First-principles data

Task: estimate the WC result for D03 SnCu3.
Answer: D(E) averaged from about 0.2 eV below to about 0.2 eV above EF 0.206 states/eV per atom and mean Fermi speed 12.69 10⁵ m/s

Task: estimate the PBEsol result for hexagonal Li6CS (space group P-6m2) (+3% (0001) biaxial strain, out-of-plane dimension fixed).
Answer: D(E) averaged from about 0.2 eV below to about 0.2 eV above EF 0.097 states/eV per atom